First-principles data

TASK gives RuSb in Pnma (remark: not checked against measurements) an areal ballistic conductance for transport normal to the (001) plane of 0.558 ×10¹⁵ S/m², an areal ballistic conductance for transport normal to the (100) plane of 0.531 ×10¹⁵ S/m², an areal ballistic conductance for transport normal to the (010) plane of 0.698 ×10¹⁵ S/m², an areal ballistic conductance for transport normal to the (110) plane of 0.682 ×10¹⁵ S/m², an areal ballistic conductance for transport normal to the (101) plane of 0.513 ×10¹⁵ S/m² and an areal ballistic conductance for transport normal to the (011) plane of 0.705 ×10¹⁵ S/m².